Calculated properties

We ran r2SCAN on Hf2ReZn [Fm-3m, No. 225] and found that its formation enthalpy is -0.34 eV atom⁻¹.
We ran r2SCAN+rVV10 on orthorhombic Ir2Si(010) on a cubic AlSb(110) substrate and found that its minimum distance across the interface d_min is 2.37 Å and its interface dipole is 1.04 eV.
When F-43m AlSb(110) on R-3m RbTmO2(0001), fit 2 is calculated with r2SCAN+rVV10, the ideal work of separation is 0.321 J/m², the minimum distance across the interface d_min is 3.73 Å and the interface dipole is 2.81 eV.
When cubic BaF2(111) on a tetragonal CaGeN2(110) substrate is calculated with r2SCAN+rVV10, the ideal work of separation is 0.885 J/m², the minimum distance across the interface d_min is 1.97 Å and the interface dipole is -0.468 eV.
We ran r2SCAN on Mn2Fe3Be [P63/mmc, No. 194] and found that its mean atomic volume is 11.9 A^3/atom.
When F-43m CdS(100) on Fm-3m PbS(100) is calculated with r2SCAN+rVV10, the ideal work of separation is 0.635 J/m², the minimum distance across the interface d_min is 2.62 Å and the interface dipole is 0.356 eV.
We ran r2SCAN+rVV10 with HSE06 band edges on a cubic AlAs(110)/cubic Si(110) stack and found that its Ev(AlAs) - Ev(Si) is -0.554 eV and its Ec(AlAs) - Ec(Si) is 0.310 eV.
When cubic MgO(100) on a cubic RbCaF3(100) substrate is calculated with r2SCAN+rVV10, the ideal work of separation is 0.517 J/m², the minimum distance across the interface d_min is 2.14 Å and the interface dipole is 1.25 eV.
When a Ti(0001) coating on CaF2(110) (fluorite type) is calculated with r2SCAN+rVV10 with HSE06 band edges, the electron Schottky barrier is 2.74 eV.
When a cubic Li2S(110)/rhombohedral BaTiO3(11-20) stack, lattice match 2 is calculated with r2SCAN+rVV10 with HSE06 band edges, the Ev(Li2S) - Ev(BaTiO3) is 1.14 eV and the Ec(Li2S) - Ec(BaTiO3) is 1.80 eV.
We ran r2SCAN+rVV10 on tetragonal CuGaTe2(103) on an orthorhombic FeAs2(010) substrate and found that its ideal work of separation is 0.881 J/m², its minimum distance across the interface d_min is 2.40 Å and its interface dipole is -0.261 eV.
When Ga2Ti2O7 [C2/m] is calculated with r2SCAN, the ρ is 4.42 g/cm3, the decomposition energy (negative if stable) is 26 meV per atom and the atomisation energy per atom is 5.91 eV atom⁻¹.
We ran r2SCAN+rVV10 on Rh(001) on Sc2Si2O7(111) (thortveitite structure) (remark: this method failed a lab check: a work of adhesion's change between two substrates) and found that its ideal work of separation is 1.24 J/m², its work of adhesion Wad (at most 2γ_metal) is 1.24 J/m² and its contact angle θ is 127 degrees.
When Ta2Fe [I4/mcm] (partner: MgO(001)) is calculated with r2SCAN, the work of adhesion to MgO(001) (r2SCAN) is 1.54 J/m² and the wetting ratio on MgO(001) (r2SCAN) is 0.27.
We ran HSE06 on Zn5Mn4O9 [Cmc21] and found that its calculated band gap is 1.89 eV.
We ran r2SCAN+rVV10 on cubic GaSb(100) on a rhombohedral Ag3AsS3(11-20) substrate and found that its ideal work of separation is 0.889 J/m², its minimum distance across the interface d_min is 2.32 Å and its interface dipole is -0.300 eV.
When bilayer AlO(OH) is calculated with r2SCAN+rVV10, the W_sep is 0.936 J/m², the shear stiffness is 151 GPa/nm and the interlayer gap measured between outermost atom centers is 0.522 Å.
We ran r2SCAN+rVV10 with HSE06 band edges on cubic Ni(111) on a hexagonal SrAgP(0001) substrate (remark: this method failed a lab check: a barrier's change between two metals on one substrate) and found that its electron Schottky barrier is 0.847 eV and its hole Schottky barrier is 0.0959 eV.
We ran r2SCAN+rVV10 on a Ta(110) coating on HfO2(−111) (baddeleyite structure) and found that its interfacial spacing d is 1.50 Å.
We ran r2SCAN with HSE06 band edges on the Ag/AlAs(110) contact (remark: this method failed a lab check: a barrier's change between two contacts on one III–V crystal; this method failed a lab check: a barrier's change between two nitrides or other such compounds on Si or Ge) and found that its electron Schottky barrier is 0.998 eV and its hole Schottky barrier is 0.994 eV.
When Al3Cd on amorphous Al2O3 is calculated with r2SCAN with HSE06 band edges (remark: a learned potential made the glass; doubtful), the hole Schottky barrier is 4.76 eV.
When Fm-3m PbS(110) on Ia-3 Y2O3(110) is calculated with r2SCAN+rVV10, the ideal work of separation is 0.794 J/m², the minimum distance across the interface d_min is 2.27 Å and the interface dipole is 0.981 eV.
We ran r2SCAN+rVV10 on rhombohedral AlF3(10-11) on a SiO2(101) [P41212] substrate, lattice match 4 and found that its minimum distance across the interface d_min is 1.67 Å and its interface dipole is -0.244 eV.
When a tetragonal Sr4As2O(001)/tetragonal Sr4P2O(001) stack is calculated with r2SCAN+rVV10 with HSE06 band edges, the Ev(Sr4As2O) - Ev(Sr4P2O) is 0.327 eV and the Ec(Sr4As2O) - Ec(Sr4P2O) is 0.170 eV.
We ran r2SCAN+rVV10 with HSE06 band edges on P63mc PbI2(0001) [4H polytype] on R-3m CsICl2(12-32) and found that its Ev(PbI2) - Ev(CsICl2) is 0.0303 eV and its Ec(PbI2) - Ec(CsICl2) is -0.977 eV.
When LaSn in contact with a-Al2O3 is calculated with r2SCAN (remark: a learned potential made the glass; this method failed a lab check: effective work function on HfO₂), the gate electrode EWF is 3.46 eV.
When F-43m InP(110) on P21/c Ba3As14(010) is calculated with r2SCAN+rVV10 with HSE06 band edges, the Ev(InP) - Ev(Ba3As14) is 0.841 eV and the Ec(InP) - Ec(Ba3As14) is 0.464 eV.
We ran r2SCAN+rVV10 on trigonal La2O3(0001) on a hexagonal ZnO(0001)A substrate and found that its ideal work of separation is 2.14 J/m², its minimum distance across the interface d_min is 2.00 Å and its interface dipole is 0.689 eV.
When cubic SrO(100) on an orthorhombic CuSbS2(001) substrate is calculated with r2SCAN+rVV10, the ideal work of separation is 0.644 J/m², the minimum distance across the interface d_min is 1.96 Å and the interface dipole is -1.61 eV.
We ran r2SCAN+rVV10 with HSE06 band edges on a tetragonal MgF2(110)/cubic ZnTe(110) stack and found that its Ev(MgF2) - Ev(ZnTe) is -6.23 eV and its Ec(MgF2) - Ec(ZnTe) is 1.37 eV.
When orthorhombic FeAl3Si2(001) on a cubic BaSnO3(100) substrate is calculated with r2SCAN+rVV10 with HSE06 band edges (remark: this method failed a lab check: a barrier's change between two metals on one substrate), the electron Schottky barrier is -0.949 eV and the hole Schottky barrier is 3.53 eV.
We ran r2SCAN with HSE06 band edges on Pd2Si on GaP(001) (remark: this method failed a lab check: a barrier's change between two contacts on one III–V crystal; this method failed a lab check: a barrier's change between two nitrides or other such compounds on Si or Ge) and found that its electron Schottky barrier is 1.32 eV and its hole Schottky barrier is 0.911 eV.